First-principles data

With transition-state theory on optB88-vdW//r2SCAN+rVV10, we obtain for the reaction Mo(CO)5* + H2 → Mo(CO)5(H2) (which leaves the surface) on AlN(0001), with NH2 on three in four of the top Al atoms and NH3 on the rest, carrying the product of Mo(CO)6 → Mo(CO)5* + CO (cell footprint 1.00 nm², gas pressure set to 10 Pa) (remark: not checked against measurements; the polar slab has an unscreened field) an Arrhenius activation energy at 250 °C, relative to the adsorbed state of 0.93 eV, a log10 of the first-order rate constant for reaction of the adsorbed species, in s⁻¹, at 250 °C of 2.4, a decadic logarithm of the reverse reaction rate constant, k in s⁻¹, at 250 °C of 8.9 and a log10 of the reaction probability at 250 °C of -9.2.

With transition-state theory on rev-vdW-DF2//r2SCAN+rVV10, we obtain for the reaction HfCpCl3 → C5H4Cl3Hf* + H* (by C-H scission; HfCpCl3 = trichloro(cyclopentadienyl)hafnium) on clean W(110) (cell footprint 1.13 nm², gas pressure set to 10 Pa) (remark: this method missed its lab check on sticking probabilities; a lower path may exist; the adsorbed molecule has a nearly broken bond; with estimated vibrations) an Arrhenius activation energy at 250 °C, relative to the adsorbed state of 0.41 eV and a log10 of the first-order rate constant for reaction of the adsorbed species, in s⁻¹, at 250 °C of 8.8.

With transition-state theory on r2SCAN+rVV10, we obtain for the reaction [C4H9O3P]H* + MoO2Cl2 → [C4H9O3P]MoO2Cl* + HCl at a full inhibitor layer of butylphosphonic acid (bound by BuPO3H2 → PC4H10O3* + ½ H2; 5.6 per nm²), less one molecule per cell, on TiN (100), bare (cell footprint 1.78 nm², gas pressure set to 10 Pa) (remark: not checked against measurements; from a constrained structure, not a true saddle; the adsorbed precursor is ionized, so this holds only at about one per cell; the top may be a constrained point on the way into the layer; with estimated vibrations) an Arrhenius activation energy at 400 °C, relative to the adsorbed state of 0.60 eV, a log10 of the prefactor of the reaction from the adsorbed state in s⁻¹ at 400 °C of 10.9 and a log10 of the first-order rate constant for reaction of the adsorbed species, in s⁻¹, at 400 °C of 6.4.

With transition-state theory on HSE06-D3(BJ)//r2SCAN+rVV10, we obtain for the reaction O-H* + Ru(EtCp)2 → O-Ru(EtCp)* + EtCpH (Ru(EtCp)2 = bis(ethylcyclopentadienyl)ruthenium) at a full inhibitor layer of butylphosphonic acid (bound by BuPO3H2 + OH* → PC4H10O3* + H2O; 3.3 per nm²), less one molecule per cell, on OH-terminated amorphous HfO2 (6.7 OH nm⁻²) (cell footprint 1.19 nm², gas pressure set to 10 Pa) (remark: not checked against measurements; an unconfirmed saddle; one patch of a glass that a learned potential made; with estimated vibrations) an Arrhenius activation energy at 250 °C, relative to the adsorbed state of 2.31 eV, a log10 of the first-order rate constant for reaction of the adsorbed species, in s⁻¹, at 250 °C of -10.0, a decadic logarithm of the reverse reaction rate constant, k in s⁻¹, at 250 °C of 11.4 and a log10 of the reaction probability at 250 °C of -15.1.

Calculations on the reaction Ru(PhEt)(Et-chd) → Ru(PhEt)* + Et-chd (with further changes of bonds; Ru(PhEt)(Et-chd) = (1-ethyl-1,4-cyclohexadiene)(ethylbenzene)ruthenium) on OH-terminated amorphous SiO2 (4.1 OH nm⁻²) (cell footprint 1.45 nm², gas pressure set to 10 Pa) with transition-state theory on rev-vdW-DF2//r2SCAN+rVV10 (remark: this method missed its lab check on sticking probabilities; a higher saddle may lie on the way; a lower path may exist; one patch of a glass that a learned potential made; other bonds change too; the adsorbed and transition states count from slightly different forms of the surface; the products lie above the transition state; the slab has a lower form) yield an Arrhenius activation energy at 250 °C, relative to the adsorbed state of 1.40 eV and a log10 of the first-order rate constant for reaction of the adsorbed species, in s⁻¹, at 250 °C of -0.8.

With transition-state theory on ωB97M-V//r2SCAN+rVV10, we obtain for the reaction [C4H12NSi]H* + MoO2Cl2 → [C4H12NSi]MoO2Cl* + HCl at a full inhibitor layer of bis(dimethylamino)dimethylsilane (bound by SiMe2(NMe2)2 + 2 H* → SiC4H13N* + C2H7N; 2.0 per nm²) on native oxide of tungsten, modeled as amorphous WO3 with 4.1 OH per nm² (cell footprint 1.46 nm², gas pressure set to 10 Pa) (remark: not checked against measurements; from a constrained structure, not a true saddle; one patch of a glass that a learned potential made; other bonds change too; the reference layer relaxed to a lower form; with estimated vibrations) an Arrhenius activation energy at 400 °C, relative to the adsorbed state of 1.11 eV, a log10 of the first-order rate constant for reaction of the adsorbed species, in s⁻¹, at 400 °C of 4.9 and a log10 of the reaction probability at 400 °C of -6.2.

With transition-state theory on HSE06-D3(BJ)//r2SCAN+rVV10, we obtain for the reaction BuNH2 → C4H11N* (in which the surface's N-Si bond parts; BuNH2 = butylamine) on a-Si3N4 with 4.3 NH2/nm² and 4.3 NH/nm² (cell footprint 1.16 nm², gas pressure set to 10 Pa) (remark: r2SCAN+rVV10 missed its lab check on sticking probabilities; its edge-sharing tetrahedra may be unusually reactive; one patch of a glass that a learned potential made; the slab has a lower form) an Arrhenius activation energy at 250 °C, relative to the adsorbed state of 1.01 eV, a log10 of the first-order rate constant for reaction of the adsorbed species, in s⁻¹, at 250 °C of 3.5 and a log10 of forward reaction events per site per second at 250 °C, disregarding the reverse reaction of -3.1.

With transition-state theory on optB88-vdW//r2SCAN+rVV10, we obtain for the reaction O-H* + Mo(C6H6)2 → O-Mo(C6H6)(C6H6·H)* on amorphous Ta2O5 with 4.7 OH per nm² (1.27 nm² cell, gas at 10 Pa) (remark: r2SCAN+rVV10 missed its lab check on sticking probabilities; a lower path may exist; one patch of a glass that a learned potential made; the slab has a lower form) an Arrhenius activation energy at 250 °C, relative to the adsorbed state of 1.07 eV, a log10 of the first-order rate constant for reaction of the adsorbed species, in s⁻¹, at 250 °C of 1.6 and a decadic logarithm of the reverse reaction rate constant, k in s⁻¹, at 250 °C of 2.3.

Calculations on the reaction SiMe2(C2H4CF3)(NMe2) → C7H15F3NSi* + H* (by C-H scission; SiMe2(C2H4CF3)(NMe2) = (dimethylamino)dimethyl(3,3,3-trifluoropropyl)silane) on bare Ru(0001) (1.01 nm² cell, gas at 10 Pa) with transition-state theory on rev-vdW-DF2//r2SCAN+rVV10 (remark: this method missed its lab check on sticking probabilities; crowded by its periodic images) yield an Arrhenius activation energy at 250 °C, relative to the adsorbed state of 0.22 eV, a log10 of the first-order rate constant for reaction of the adsorbed species, in s⁻¹, at 250 °C of 10.2, a decadic logarithm of the reverse reaction rate constant, k in s⁻¹, at 250 °C of 3.0 and a log10 of the reaction probability at 250 °C of 0.0.

With transition-state theory on rev-vdW-DF2//r2SCAN+rVV10, we obtain for the reaction Hf(OtBu)4 → C16H35HfO4* + H* (by C-H scission; Hf(OtBu)4 = tetrakis(tert-butoxo)hafnium) at a full inhibitor layer of butylphosphonic acid (bound by BuPO3H2 → PC4H10O3* + ½ H2; 5.4 per nm²) on bare Cu(111) (1.48 nm² cell, gas at 10 Pa) (remark: not checked against measurements; a surface atom is drawn up, over an unknown barrier; from a constrained structure, not a true saddle; with estimated vibrations) an Arrhenius activation energy at 250 °C, relative to the adsorbed state of 3.08 eV, a log10 of the first-order rate constant for reaction of the adsorbed species, in s⁻¹, at 250 °C of -18.1 and a log10 of the reaction probability at 250 °C of -35.0.

Calculations on the reaction Si-H* + SiHCl3 → Si-Cl* + SiH2Cl2 on Si(100)-(2×1) with H-Si-Si-H surface dimers (one H per dimer atom) (cell footprint 1.18 nm², gas pressure set to 10 Pa) with transition-state theory on HSE06-D3(BJ)//r2SCAN+rVV10 (remark: r2SCAN+rVV10 missed its lab check on sticking probabilities) yield an Arrhenius activation energy at 250 °C, relative to the adsorbed state of 1.55 eV, a log10 of the first-order rate constant for reaction of the adsorbed species, in s⁻¹, at 250 °C of -2.5, a decadic logarithm of the reverse reaction rate constant, k in s⁻¹, at 250 °C of -2.1 and a log10 of the reaction probability at 250 °C of -15.1.

Calculations on the reaction CHO2* + H2 → HCOOH + H* at a full inhibitor layer of HCOOH (bound by HCOOH + OH* → CHO2* + H2O; 4.5 per nm²) on OH-terminated amorphous Al2O3 (7.2 OH nm⁻²) (cell footprint 1.11 nm², gas pressure set to 10 Pa) with transition-state theory on r2SCAN+rVV10 (remark: this method missed its lab check on layers' densities and losses; one patch of a glass that a learned potential made; the slab has a lower form) yield an Arrhenius activation energy at 250 °C, relative to the adsorbed state of 1.44 eV, a log10 of the prefactor of the reaction from the adsorbed state in s⁻¹ at 250 °C of 11.0, a log10 of the first-order rate constant for reaction of the adsorbed species, in s⁻¹, at 250 °C of -2.9, a decadic logarithm of the reverse reaction rate constant, k in s⁻¹, at 250 °C of 11.7, an Arrhenius-form activation energy for release of the gaseous product from the surface at 250 °C of 0.97 eV and a log10 of the prefactor of desorption of the gaseous product in s⁻¹ at 250 °C of 17.1.

Calculations on the reaction Mo(NMe2)4 → C8H23MoN4* + H* (by C-H scission; Mo(NMe2)4 = tetrakis(dimethylamido)molybdenum) at a full inhibitor layer of acetylacetone (enol) (bound by Hacac → C5H7O2* + ½ H2; 3.3 per nm²), less one molecule per cell, on clean Mo(110) (cell footprint 1.54 nm², gas pressure set to 10 Pa) with transition-state theory on rev-vdW-DF2//r2SCAN+rVV10 (remark: not checked against measurements; an unconfirmed saddle; with estimated vibrations) yield an Arrhenius activation energy at 250 °C, relative to the adsorbed state of 0.85 eV, a log10 of the first-order rate constant for reaction of the adsorbed species, in s⁻¹, at 250 °C of 1.2, a decadic logarithm of the reverse reaction rate constant, k in s⁻¹, at 250 °C of 2.8 and a log10 of the reaction probability at 250 °C of -10.5.

With transition-state theory on optB88-vdW//r2SCAN+rVV10, we obtain for the reaction HfCl4 → HfCl3* + Cl* at a full inhibitor layer of butanethiol (bound by BuSH → C4H9S* + H*; 2.5 per nm²) on TiC (100), bare (cell footprint 1.21 nm², gas pressure set to 10 Pa) (remark: not checked against measurements; an unconfirmed saddle; with estimated vibrations) an Arrhenius activation energy at 250 °C, relative to the adsorbed state of 0.93 eV, a log10 of the first-order rate constant for reaction of the adsorbed species, in s⁻¹, at 250 °C of 4.2, a decadic logarithm of the reverse reaction rate constant, k in s⁻¹, at 250 °C of 10.1 and a log10 of forward reaction events per site per second at 250 °C, disregarding the reverse reaction of 3.8.